First-principles data

HISS predicts that a N interstitial defect (N_i) in HZO (Pc) (net spin 0 μB at charge +3 and 1 μB at charge +2, in a metastable form at charge +3) (remark: the host also self-traps holes; such values missed their lab check) has a vertical excitation energy from the VBM to the defect level, initial charge state +3 of 3.02 eV.

DD-r2SCAN predicts that a substitutional Si impurity at the Al site (Si_Al) in θ-alumina (on the Al site with 4 O neighbours at a mean 1.77 Å, net spin 0 μB at charge +1 and 1 μB at charge 0) (remark: one charge is never the lowest (negative U); such values missed their lab check) has a vertical defect-to-conduction-band transition energy, initial charge 0 of 3.99 eV and a vertical optical emission energy, defect to valence band, charge 0 before capture of 4.66 eV.

DFT-HSE06 gives As on Si's site next to P on C's site in 4H-SiC (P63mc) (on the hexagonal site of C and the quasi-cubic site of Si, net spin 0 μB at charge +2 and 1 μB at charge +1, in a metastable form at charge +2) (remark: the same atoms are lower as another defect; one charge is never the lowest (negative U); the pair isn't bound at some charges; such energies were too low in their lab check) a vertical defect-to-conduction-band transition energy, initial charge +1 of 1.34 eV and a vertical optical emission energy, defect to valence band, charge +1 before capture of 1.80 eV.